[r²SCAN] amorphous Ga-Zn oxide (Ga:Zn = 5:1), O atom (bonded to 3 Ga; 3.11 Å from the defect) at interstitial H (charge -1; as a hydroxyl; nearest metals Ga at 2.4 Å, Ga at 2.6 Å, Ga at 2.7 Å, Zn at 3.0 Å and Ga at 3.2 Å) (remark: not checked against measurements; a learned potential made the glass; metals trap two of the electrons; without the cell's charged background, about 0.2 eV higher per unit of positive charge; with the core hole its sign may differ): O 1s binding energy shift without final-state effects, relative to the O average in the defect-free film = -0.16 eV, initial-state O 1s core-level binding energy shift relative to the same atom in the defect-free structure = -0.12 eV
[r²SCAN] In-Ga-Zn oxide (amorphous, 1:2:1 metal atomic ratio), O atom (bonded to 3 In and 1 Ga; 3.86 Å from the defect) at interstitial H (charge +1; as a hydroxyl; nearest metals Zn at 2.4 Å, Ga at 2.5 Å, In at 2.7 Å, Zn at 2.8 Å and Zn at 2.9 Å) (remark: not checked against measurements; a learned potential made the glass; without the cell's charged background, about 0.2 eV higher per unit of positive charge; with the core hole its sign may differ): O 1s binding energy shift without final-state effects, relative to the O average in the defect-free film = 0.22 eV, initial-state O 1s core-level binding energy shift relative to the same atom in the defect-free structure = 0.02 eV
[r²SCAN] In-Ga-Zn oxide (amorphous, 3:1:1 metal atomic ratio), O atom (of a hydroxyl; neighbours In at 2.17 Å (which has 5 O), In at 2.37 Å (6 O), In at 2.55 Å (6 O); H at 0.993 Å; 0.99 Å from the defect) at interstitial H (charge +1; as a hydroxyl; nearest metals In at 2.4 Å, Zn at 2.6 Å, In at 2.6 Å, In at 2.9 Å and Ga at 3.0 Å) (remark: not checked against measurements; a learned potential made the glass; without the cell's charged background, about 0.2 eV higher per unit of positive charge; with the core hole its sign may differ): O 1s binding energy shift without final-state effects, relative to the O average in the defect-free film = 0.74 eV, initial-state O 1s core-level binding energy shift relative to the same atom in the defect-free structure = 0.86 eV
[r²SCAN] In-Ga-Zn oxide (amorphous, 2:1:3 metal atomic ratio), O atom (of a hydroxyl; neighbours Zn at 2.00 Å (which has 4 O), In at 2.14 Å (5 O), In at 2.15 Å (5 O); H at 0.980 Å; 0.98 Å from the defect) at an O vacancy with two H 3.6 and 3.9 Å away (charge +2; as one H on metal and a hydroxyl; the missing O was bonded to 1 In and 3 Zn; the metals nearest to the vacant site are Zn at 1.7 Å, Zn at 2.2 Å, Zn at 2.2 Å, In at 2.5 Å and Zn at 3.0 Å) (remark: not checked against measurements; a learned potential made the glass; without the cell's charged background, about 0.2 eV higher per unit of positive charge; with the core hole its sign may differ): O 1s binding energy shift without final-state effects, relative to the O average in the defect-free film = 1.28 eV, initial-state O 1s core-level binding energy shift relative to the same atom in the defect-free structure = 1.61 eV
[r²SCAN] a-Ga-Zn-O (cation ratio Ga:Zn = 1:2), O atom (bonded to 4 Zn; 3.67 Å from the defect) at an O vacancy (charge 0; the missing O was bonded to 4 Zn; nearest metals Zn at 1.4 Å, Zn at 1.4 Å, Zn at 1.7 Å, Zn at 3.1 Å and Zn at 3.4 Å) (remark: not checked against measurements; a learned potential made the glass; with the core hole its sign may differ): O 1s binding energy shift without final-state effects, relative to the O average in the defect-free film = 0.40 eV, initial-state O 1s core-level binding energy shift relative to the same atom in the defect-free structure = -0.12 eV
[r²SCAN] a-Ga2O3, O atom (bonded to 3 Ga; 3.21 Å from the defect) at an O vacancy (charge +2; the missing O was bonded to 4 Ga; nearest metals Ga at 2.1 Å, Ga at 2.1 Å, Ga at 2.3 Å, Ga at 2.4 Å and Ga at 3.1 Å) (remark: not checked against measurements; a learned potential made the glass; without the cell's charged background, about 0.2 eV higher per unit of positive charge; with the core hole its sign may differ): O 1s binding energy shift without final-state effects, relative to the O average in the defect-free film = 0.62 eV, initial-state O 1s core-level binding energy shift relative to the same atom in the defect-free structure = 0.12 eV
[r²SCAN] a-In-Zn-O (cation ratio In:Zn = 5:1), O atom (bonded to 4 In; 3.56 Å from the defect) at an O vacancy holding two H (charge +2; as one H on metal and a hydroxyl; the missing O was bonded to 3 In; nearest metals In at 1.9 Å, In at 2.2 Å, In at 2.7 Å, In at 3.1 Å and In at 3.3 Å) (remark: not checked against measurements; a learned potential made the glass; without the cell's charged background, about 0.2 eV higher per unit of positive charge; with the core hole its sign may differ): O 1s binding energy shift without final-state effects, relative to the O average in the defect-free film = 0.14 eV, initial-state O 1s core-level binding energy shift relative to the same atom in the defect-free structure = -0.02 eV
[r²SCAN] amorphous In-Ga oxide (In:Ga = 1:5), O atom (bonded to 1 In and 2 Ga; 2.91 Å from the defect) at an O vacancy (charge +2; the missing O was bonded to 1 In and 2 Ga; nearest metals Ga at 2.1 Å, Ga at 2.4 Å, In at 2.5 Å, Ga at 3.6 Å and Ga at 3.6 Å) (remark: not checked against measurements; a learned potential made the glass; includes a lasting rearrangement of the glass; without the cell's charged background, about 0.2 eV higher per unit of positive charge; with the core hole its sign may differ): O 1s binding energy shift without final-state effects, relative to the O average in the defect-free film = 0.51 eV, initial-state O 1s core-level binding energy shift relative to the same atom in the defect-free structure = 0.36 eV
[r²SCAN] amorphous In-Ga-Zn oxide (In:Ga:Zn = 5:1:3), O atom (bonded to 3 In and 1 Zn; 2.47 Å from the defect) at an O vacancy holding one H (charge +1; as H on metal; the missing O was bonded to 3 In and 1 Zn; nearest metals Zn at 1.9 Å, In at 2.1 Å, In at 2.2 Å, In at 2.8 Å and Zn at 3.0 Å) (remark: not checked against measurements; a learned potential made the glass; without the cell's charged background, about 0.2 eV higher per unit of positive charge; with the core hole its sign may differ): O 1s binding energy shift without final-state effects, relative to the O average in the defect-free film = -0.10 eV, initial-state O 1s core-level binding energy shift relative to the same atom in the defect-free structure = 0.18 eV
[r²SCAN] a-In-Ga-O (cation ratio In:Ga = 2:1), O atom (bonded to 2 In and 1 Ga; to 3 In and 1 Ga without the defect; 2.89 Å from the defect) at an O vacancy (charge +2; the missing O was bonded to 2 In and 1 Ga; nearest metals In at 2.0 Å, In at 2.1 Å, Ga at 2.4 Å, In at 2.9 Å and Ga at 3.4 Å) (remark: not checked against measurements; a learned potential made the glass; includes a lasting rearrangement of the glass; without the cell's charged background, about 0.2 eV higher per unit of positive charge; with the core hole its sign may differ): O 1s binding energy shift without final-state effects, relative to the O average in the defect-free film = 0.41 eV, initial-state O 1s core-level binding energy shift relative to the same atom in the defect-free structure = 0.26 eV
[r²SCAN] InGaZnO4 (amorphous, quench rate = 270 K/ps), O atom (bonded to 1 In, 1 Ga and 1 Zn; 2.51 Å from the defect) at an O vacancy (charge +2; the missing O was bonded to 1 In, 1 Ga and 1 Zn; nearest metals Zn at 1.9 Å, In at 2.2 Å, Zn at 2.5 Å, Ga at 3.1 Å and Zn at 3.4 Å) (remark: not checked against measurements; a learned potential made the glass; includes a lasting rearrangement of the glass; without the cell's charged background, about 0.2 eV higher per unit of positive charge; with the core hole its sign may differ): O 1s binding energy shift without final-state effects, relative to the O average in the defect-free film = 0.24 eV, initial-state O 1s core-level binding energy shift relative to the same atom in the defect-free structure = 0.60 eV
[r²SCAN] In-Ga-Zn oxide (amorphous, 3:2:1 metal atomic ratio), O atom (bonded to 1 In, 1 Ga and 1 Zn; 2.86 Å from the defect) at an O vacancy (charge 0; the missing O was bonded to 3 In; nearest metals In at 1.7 Å, In at 2.0 Å, In at 2.3 Å, Ga at 3.0 Å and Ga at 3.5 Å) (remark: not checked against measurements; a learned potential made the glass; with the core hole its sign may differ): O 1s binding energy shift without final-state effects, relative to the O average in the defect-free film = -0.10 eV, initial-state O 1s core-level binding energy shift relative to the same atom in the defect-free structure = 0.22 eV
[r²SCAN] a-Ga-Zn-O (cation ratio Ga:Zn = 1:1), O atom (bonded to 2 Ga and 1 Zn; 3.98 Å from the defect) at an O vacancy holding one H (charge -1; as H on metal; the missing O was bonded to 1 Ga and 3 Zn; nearest metals Zn at 1.7 Å, Ga at 1.7 Å, Zn at 1.8 Å, Zn at 2.1 Å and Zn at 3.7 Å) (remark: not checked against measurements; a learned potential made the glass; it may ionize in a larger cell; metals trap two of the electrons; without the cell's charged background, about 0.2 eV higher per unit of positive charge; with the core hole its sign may differ): O 1s binding energy shift without final-state effects, relative to the O average in the defect-free film = -0.61 eV, initial-state O 1s core-level binding energy shift relative to the same atom in the defect-free structure = -0.09 eV
[r²SCAN] In-Ga-Zn oxide (amorphous, 2:3:1 metal atomic ratio), O atom (bonded to 2 In and 1 Ga; to 2 In, 1 Ga and 1 Zn without the defect; 1.78 Å from the defect) at interstitial H (charge -1; as a hydroxyl; nearest metals Zn at 2.4 Å, Ga at 2.6 Å, In at 2.7 Å, In at 2.8 Å and Ga at 3.0 Å) (remark: not checked against measurements; a learned potential made the glass; it may ionize in a larger cell; metals trap two of the electrons, and in HSE06 such forms are almost never as stable as charge +1; without the cell's charged background, about 0.2 eV higher per unit of positive charge; with the core hole its sign may differ): O 1s binding energy shift without final-state effects, relative to the O average in the defect-free film = -0.28 eV, initial-state O 1s core-level binding energy shift relative to the same atom in the defect-free structure = -0.36 eV
[r²SCAN] a-In-Zn-O (cation ratio In:Zn = 1:3), O atom (neighbours Zn at 1.89 Å (which has 4 O), In at 2.06 Å (4 O), In at 2.30 Å (6 O), Zn at 2.43 Å (5 O)), no defects, quench #7 (remark: not checked against measurements; a learned potential made the glass): O 1s binding energy shift without final-state effects, relative to the O average in the defect-free film = 0.08 eV
[r²SCAN] In-Ga-Zn oxide (amorphous, 4:1:1 metal atomic ratio), O atom (bonded to 3 In; to 4 In without the defect; 2.35 Å from the defect) at an O vacancy (charge +2; the missing O was bonded to 4 In; nearest metals In at 2.0 Å, In at 2.6 Å, In at 2.6 Å, In at 2.7 Å and In at 3.6 Å) (remark: not checked against measurements; a learned potential made the glass; includes a lasting rearrangement of the glass; without the cell's charged background, about 0.2 eV higher per unit of positive charge; with the core hole its sign may differ): O 1s binding energy shift without final-state effects, relative to the O average in the defect-free film = 0.07 eV, initial-state O 1s core-level binding energy shift relative to the same atom in the defect-free structure = -0.03 eV